First-principles data

protolytic cleavage of a ligand from Ga(CH3)3 by HN(CH3)2 yielding Ga(N(CH3)2)(CH3)2 and CH4 in the gas phase | PBE0-D3(BJ)//ωB97X-D3(BJ) (remark: the same calculation in ωB97M-V missed its lab check on activation energies) | activation enthalpy at 298 K relative to the separated reactants on the singlet surface 42.9 kJ/mol
gas-phase protolysis MoHCp2I + HI → MoCp2I2 + H2 | r2SCAN-D4//ωB97X-D3(BJ) (remark: the same calculation in ωB97M-V missed its lab check on activation energies) | activation enthalpy at 298 K relative to the separated reactants on the singlet surface 92.3 kJ/mol
formation of Hf(N(CH3)2)3(SiCl3) and HN(CH3)2 from Hf(N(CH3)2)4 and SiHCl3 in the gas phase | ωB97M-V//ωB97X-D3(BJ) (remark: not checked against measurements; the saddle lies below the separated products) | activation enthalpy at 298 K relative to the separated reactants on the singlet surface 45.9 kJ/mol
gas-phase ligand exchange between VCl4 and SiH(CH3)3 to form VHCl3 and SiCl(CH3)3 | PW6B95-D3(BJ)//ωB97X-D3(BJ) (remark: not checked against measurements) | enthalpy of activation at 298 K (doublet pathway, from separated reactants) 68.5 kJ/mol
gas-phase protolysis TaH3Cp2 + HCOOH → TaH3(HCOO)Cp + CpH | PW6B95-D3(BJ)//ωB97X-D3(BJ) (remark: the same calculation in ωB97M-V missed its lab check on activation energies; part of the path wasn't followed, so the barrier may be higher) | activation enthalpy at 298 K relative to the separated reactants on the singlet surface 154.8 kJ/mol
gas-phase ligand exchange between RuCl4 and SiH2I2 to form RuCl3I and SiH2ClI | ωB97M-V//ωB97X-D3(BJ) (remark: not checked against measurements; a ground state's spin is unsure; part of the path wasn't followed, so the barrier may be higher) | activation enthalpy at 298 K relative to the separated reactants on the singlet surface 67.6 kJ/mol
gas-phase reaction Hf(N(CH3)2)3Cp + cyclo[NHSiH2NHSiH2] → Hf(NHSiH2NHSiH2(cyclo[CHCHCHCHCH]))(N(CH3)2)3, second reactant: a molecular model of a silazane ring of two Si; surface modeled: silicon nitride | PW6B95-D3(BJ)//ωB97X-D3(BJ) (remark: not checked against measurements; another of the model's groups binds in the highest saddle, which may lie too low; a structure keeps a stray imaginary mode; part of the path wasn't followed, so the barrier may be higher) | activation enthalpy at 298 K relative to the separated reactants on the singlet surface 54.0 kJ/mol
gas-phase ligand exchange between Co(CH2CHCH2)(CO)3 and SiH2I2 to form CoI(CO)3 and SiH2ICH2CHCH2 | PBE0-D3(BJ)//ωB97X-D3(BJ) (remark: not checked against measurements; part of the path wasn't followed, so the barrier may be higher) | activation enthalpy at 298 K relative to the separated reactants on the singlet surface 96.3 kJ/mol